Calculated properties

compound & symmetry & functional & remark & enthalpy of formation [eV per atom] \\
\hline
monoclinic WMo$_{2}$Se$_{4}$Te$_{2}$ & #8 & rev-vdW-DF2 & - & -0.47 \\
orthorhombic Ca$_{5}$Ir$_{3}$S$_{4}$O$_{8}$ & #38 & PBEsol & - & -1.58 \\
monoclinic Hf$_{3}$PtS$_{4}$Te$_{4}$ & #10 & HSE06+D3(BJ) & doubtful: it includes the strain energy of another functional's geometry & -1.00 \\
monoclinic Ga$_{3}$SiCPN$_{2}$ & #6 & PBEsol & - & -0.28 \\